Computed values

With r2SCAN+rVV10, we obtain for one Ta atom on free-standing monolayer 1H-WS2 with two S vacancies, one in each face and as close as they can be (where it lands) an electrons lost by Ta according to Bader charge analysis of 0.87 e, a Hirshfeld magnetic moment of Ta of 0.06 Bohr magnetons, a total spin moment M<sub>tot</sub> of 1 Bohr magnetons, a distance of closest approach between Ta and W atoms of 2.52 Å and a distance of closest approach between Ta and S atoms of 2.65 Å. With r2SCAN on r2SCAN+rVV10 geometries, we obtain for a surface Ta atom (bonded to 5 N, and to O of the adsorbate; 0.6 Å below the adsorbate-free surface's top heavy atom; one of 2 alike) beside reacted HCOOH (split into CHO2 (on Ta) and H (on N)) on clean, distorted cubic TaN(100) surface (areal coverage of 0.65 per square nanometer) (remark: the thin slab distorts; the surface is metastable, as it has a lower form; other products may be lower) a ground-state QTAIM charge of Ta of 1.90 e and a Bader charge on core-ionised Ta, counting the hole's positive charge of 1.40 e.